DFT results

With r²SCAN+rVV10, we obtain for adsorbed Mo cluster of size n = 2 on an isolated MoS<sub>2</sub> monolayer with a 1/16 fraction of S vacancies in its top S plane (most stable cluster geometry obtained, surface reaction not included) (remark: this method missed its lab check; rests on an intact structure that is metastable against reacting with the surface; the flat form isn't level) an energy per atom relative to the bulk metal of 2.36 eV and a binding energy per atom against free atoms (positive if bound) of 3.63 eV. Calculations on TiO<sub>2</sub> in the rutile structure (C2/m phase, (111) film under 25% of the coherent epitaxial strain for IrO<sub>2</sub>) with r²SCAN+rVV10 (remark: not checked against measurements; its symmetry isn't settled) yield a strain energy relative to the stress-free cell of 2.2 meV per formula unit, a mean in-plane stress (positive if tensile) of -0.5 GPa, a strain imposed on the film's plane through the basal lattice constant (positive if tensile) of -0.60 % and a strain imposed on the film's plane through lattice constant c (positive if tensile) of 1.78 %.